DFT results

hexagonal BN, defect pair of antisite boron on the nitrogen sublattice and aluminum incorporated on the boron sublattice, at the measured lattice, charge -1, spin 1/2, about Cs symmetry, nucleus: B with 3 N at 1.53 to 1.59 Å and 1 B at 1.82 Å, 1.82 Å from the atom with the most spin by HSE (remark: in a test radical the isotropic part was over 25% off the all-electron value) => ¹¹B isotropic HFCC -12.8 MHz, dipolar hyperfine coupling T of ¹¹B (A∥ = a_iso + 2T) 2.16 MHz